At the DFT (PBEsol) level, an uncharged 180° domain wall in an SnS-type monolayer of Sn2SSe (Sn and S above, Sn and Se below) (started on a row with an upper metal, two walls per 10 cells) (remark: not checked against measurements; the wall may be at a saddle, and functionals differ widely) shows a domain-wall energy per unit length (negative when stripes are favoured) of 10.39 meV/Å, a wall width from the steepest gradient between rows of 9.9 Å and a ratio of the peak polar displacement between domain walls to that of the monodomain layer of 0.93.

At the HSE06 ΔSCF on r2SCAN+rVV10 geometries level, a surface In atom (bonded to 5 O, and to N of the adsorbate; 1.1 Å below the adsorbate-free surface's top heavy atom; one of 2 alike) beside the adsorbed product of the step O-H* + Sn(NMe2)4 → O-Sn(NMe2)3* + HNMe2 on surface-hydroxylated bixbyite-structured In2O3(111) bearing 3.4 bridge-bonded OH per nm² (coverage 0.56 per nm²) (remark: its lab check passed, but had no case like this; the product may have lower forms) shows an In 3d5/2 core-level shift with respect to the substrate line of -0.08 eV.

According to RPBE//rev-vdW-DF2, the reaction Ni(PF3)4* → Ni(PF3)3* + PF3* on Al/Ni-terminated NiAl(110) precovered with 11.0 H per nm² (1.64 nm² cell) has a transition-state energy referenced to the vapour-phase reactant of 1.56 eV and a transition-state destabilisation relative to the clean surface, both energies referenced to the gas (positive = less stable) of -0.09 eV.

According to r2SCAN meta-GGA, an O atom (bonded to 2 Ga and 1 Zn; 3.86 Å from the defect) at an O vacancy (charge 0; the missing O was bonded to 2 Ga and 1 Zn; nearest metals Ga at 1.7 Å, Ga at 1.7 Å, Zn at 2.8 Å, Ga at 3.2 Å and Ga at 3.3 Å) in amorphous In-Ga-Zn oxide (In:Ga:Zn = 1:3:2) (remark: such values missed their lab check; a learned potential made the glass) has a C_Q(¹⁷O) of 4.04 MHz and an electric field gradient asymmetry parameter of 0.32.

At the optB88-vdW//rev-vdW-DF2 level, Al(CH3)3 adsorbed on Ru(0001) precovered with 5.9 Cl per nm² (1.02 nm² cell) (remark: the same calculation in rev-vdW-DF2 missed its lab check on clean surfaces; an adsorbed state may be short-lived) shows a change in adsorption energy relative to the clean surface (positive = weaker binding) of 0.47 eV.

According to ωB97M-V/SMD//B3LYP-D4, the first transition state in the aqueous cleavage of the Si-N bond of SiCl(OH)2-NHSiH3 (a cluster model of nitride with leftover Cl) by H3PO4 with H3O⁺ (3 further explicit waters, etchant at 1 mol/L, its parts already together, associative path; at this point: Si-O forms) has a Wiberg index of the scissile Si–N bond to the leaving group of 0.56, an IAO-derived charge of the silicon center of 1.73 e, an IAO partial charge of the leaving nitrogen atom of -0.95 e and a bond order (Wiberg) of the nascent Si–O bond of 0.18.

According to rev-vdW-DF2, the splitting of surface-bound HCOOH into surface-bound COOH and one hydrogen adatom on iridium (111) precovered with methylcyclopentadienyl at an areal density of 1.9 nm⁻² (1.61 nm² cell) (remark: not checked against measurements) has a surface reaction energy ΔE, each adsorbate in its own cell of -0.81 eV.

At the r2SCAN+rVV10 level, As_Se defect in a free-standing GaSe monolayer (remark: a lower bound, as the guest's own compounds aren't counted; not checked against measurements) shows an E_f(q = 0), Ga-rich, μ_As = μ(solid As) of 0.54 eV and an E_f(q = 0), Se-rich, μ_As = μ(solid As) of 1.80 eV.

According to r2SCAN meta-GGA, a defect pair of a H interstitial defect and the O self-interstitial in bixbyite yttria (charge -1, C1 symmetry, local vibrational mode: the 2nd highest of 5, a bend or wag of H across its bond to O) has a harmonic vibrational wavenumber of 1684 1/cm and a harmonic LVM frequency ω after D-for-H substitution at the defect of 1195 1/cm.

According to r2SCAN+rVV10, the reaction W(CO)6 → W(CO)5* + CO* (dissociative adsorption) on uncovered Ag(111) surface (1.15 nm² cell) (remark: not checked against measurements) has a precursor-state adsorption energy before reaction (negative = bound) of -0.46 eV, an energy of the product relative to the separated reactants of -0.61 eV and a reaction energy for the lowest-energy site found, from separated reactants to product of -0.72 eV.

According to HISS, N_O near the a-Al2O3/a-InGa3Zn2O8 interface (0.7 Å into the amorphous Al2O3 from interface 1, at a site bonded to 3 Al, Fermi level at the VBM of amorphous InGa3Zn2O8, against N2 molecules and O2 molecules) (remark: one site in one model; includes a wider rearrangement of the stack; not checked against measurements) has a defect formation energy in charge state +2 of 1.15 eV.

According to BEEF-vdW on rescaled rev-vdW-DF2 geometries, subsurface Si_i below the stepped Rh(211) surface (1.4 Si atoms/nm², most stable site 2.15 to 4.3 Å deep) (remark: the same calculation in rev-vdW-DF2 missed its lab check on pure metals; metastable, as a structure with a displaced host atom lies over 1 eV lower) has an absorption energy (Si taken from solid Si, negative if exothermic) of 1.34 eV and a ΔE vs. Si(ads) of 3.36 eV.

At the optB88-vdW//rev-vdW-DF2 level, Sc(Me-amd)Cp2 adsorbed on Al/Sc-terminated Al3Sc(111) precovered with 2.0 Me-amd per nm² (2.03 nm² cell, Me-amd: N,N'-dimethylacetamidinate) (remark: the same calculation in rev-vdW-DF2 missed its lab check on clean surfaces) shows an E_ads (negative if bound) of -1.10 eV.

At the r2SCAN meta-GGA level, a Zn atom (bonded to 4 O; 3.38 Å from the defect) at an O vacancy holding one H (charge -1; as H on metal; the missing O was bonded to 2 In and 2 Ga; nearest metals In at 1.6 Å, In at 2.1 Å, Ga at 2.2 Å, Ga at 2.3 Å and Zn at 3.4 Å) in amorphous In-Ga-Zn oxide (In:Ga:Zn = 2:3:1) (remark: not checked against measurements; a learned potential made the glass; metals trap two of the electrons, and in HSE06 such forms are almost never as stable as charge +1; without the cell's charged background, about 0.2 eV higher per unit of positive charge; with the core hole its sign may differ) shows an initial-state ΔBE(Zn 1s) vs. the Zn mean in the defect-free film of 0.03 eV and an initial-state contribution to the Zn 1s binding energy shift, referenced to the same atom with no defect present of 0.16 eV.

According to CCSD(T)//ωB97X-D3(BJ), the gas-phase dissociative ionization e⁻ + MoO2(OiPr) → MoO(OiPr) + O⁺ + 2 e⁻ (remark: not checked against measurements; a large triples correction) has a reaction threshold energy from thermochemistry at 0 K of 19.95 eV.

At the r2SCAN+rVV10 level, the reaction O-SiH3* + MeNH2 → O-SiH2(NHMe)* + H2 (co-reactant's ligand exchange; following O-H* + SiH3(NiPr2) → O-SiH3* + HNiPr2; the grafted Si is bonded to one O of the surface) on α-cristobalite SiO2(101) surface with 4.9 single silanol groups/nm² (1.63 nm² cell) (remark: charges from the smooth valence density) shows a Bader charge on the reacting O atom in the transition state of -1.47 e, a Bader charge on the reacting Si atom in the transition state of 2.86 e and a Bader charge on the reacting N atom in the transition state of -1.50 e.

At the r2SCAN ΔSCF on HSE06 geometries level, a Ga atom (bonded to 3 N at 2.01 to 2.03 Å; 1.8 Å from the defect's centre; 5.8 Å into the Al0.25Ga0.75N from the interface at the metal face (0001) of Al0.25Ga0.75N) at an N vacancy (charge 0; spin moment 1 μB; 5.8 Å into the Al0.25Ga0.75N from the interface at the N face (000-1) of Al0.25Ga0.75N) in a stack of Al0.25Ga0.75N with Si3N4 films on its polar faces (remark: atoms' shifts narrowly missed their lab check; one small model of the interface; the mean of any spin-split line) shows a Ga 2p BE shift vs. the same atom without the defect of -0.76 eV.

According to r2SCAN meta-GGA, an O atom (bonded to 2 Ga and 2 Zn; 3.11 Å from the defect) at interstitial H (charge -1; as a hydroxyl; nearest metals Ga at 2.4 Å, Ga at 2.6 Å, Zn at 2.7 Å, Ga at 2.8 Å and In at 3.0 Å) in amorphous In-Ga-Zn oxide (In:Ga:Zn = 1:4:1) (remark: such values missed their lab check; a learned potential made the glass; it may ionize in a larger cell; metals trap two of the electrons, and in HSE06 such forms are almost never as stable as charge +1) has a C_Q(¹⁷O) of -3.85 MHz and an electric field gradient asymmetry parameter of 0.33.

According to optB88-vdW//rev-vdW-DF2, OH on I/Mo(321) at an I precoverage of 5.4 atoms/nm² (1.11 nm² cell) (remark: the same calculation in rev-vdW-DF2 missed its lab check on clean surfaces) has a formation energy w.r.t. H2O(g) + H2(g) of -1.15 eV and a change in adsorption energy relative to the clean surface (positive = weaker binding) of 0.71 eV.

At the r2SCAN meta-GGA level, an O atom (bonded to 2 In and 2 Zn; 2.72 Å from the defect) at interstitial H (charge -1; as H on metal; nearest metals Zn at 1.9 Å, In at 2.0 Å, Zn at 2.1 Å, Zn at 2.8 Å and In at 3.3 Å) in amorphous In-Zn oxide (In:Zn = 2:1) (remark: such values missed their lab check; a learned potential made the glass; usually not the lowest form at this charge; the sign means little, as η is near 1) shows a C_Q(¹⁷O) of 2.42 MHz and an electric field gradient asymmetry parameter of 0.92.

At the LAK on r2SCAN geometries level, an O atom (bonded to 2 Ga and 1 Zn; 3.51 Å from the defect) at interstitial H (charge -1; as a hydroxyl; nearest metals Ga at 2.4 Å, Ga at 2.4 Å, Zn at 2.6 Å, Ga at 3.2 Å and Ga at 3.3 Å) in a-InGaZnO4 (cooling rate 3 K/ps) (remark: such values missed their lab check; a learned potential made the glass; it may ionize in a larger cell; metals trap two of the electrons, and in HSE06 such forms are almost never as stable as charge +1) shows a C_Q(¹⁷O) of 5.16 MHz.

According to DFT (PBEsol), the band of the antisymmetric Si-C stretch of CH3 bonded to Si (mixed with the rock of CH3 bonded to Si; the lower in wavenumber of 2 such; one mode per cell) at the reacting site after the step SiMe3(NMe2) → SiMe3* + NMe2* on GaN(10-10), clean surface (1.0 nm² cell) (remark: the product may have lower forms) has an average length of the bonds undergoing the stretching vibration of 1.885 Å.

At the r2SCAN meta-GGA level, an In atom (with a share of the trapped electrons; neighbours O at 2.17, 2.20, 2.23 and 2.37 Å; nearest metal In at 2.81 Å; 2.63 Å from the defect) at interstitial H (charge -1; as a hydroxyl; nearest metals In at 2.6 Å, In at 2.6 Å, In at 2.7 Å, Ga at 3.1 Å and In at 3.1 Å) in amorphous In-Ga-Zn oxide (In:Ga:Zn = 4:1:1) (remark: not checked against measurements; a learned potential made the glass; metals trap two of the electrons, and in HSE06 such forms are almost never as stable as charge +1; includes a lasting rearrangement of the glass; without the cell's charged background, about 0.2 eV higher per unit of positive charge; with the core hole its sign may differ) shows an initial-state ΔBE(In 1s) vs. the In mean in the defect-free film of 0.88 eV and an initial-state contribution to the In 1s binding energy shift, referenced to the same atom with no defect present of 0.98 eV.

At the ωB97M-V//ωB97X-D3(BJ) level, the product complex of the gas-phase ligand exchange Cu(iPr-amd) + SiCl4 → CuCl + SiCl3N(C(CH3)(NCH(CH3)2))(CH(CH3)2) (singlet; iPr-amd: N,N'-diisopropylacetamidinate) (remark: not checked against measurements) shows an enthalpy change from the free reactants at 298 K of -208.0 kJ mol⁻¹.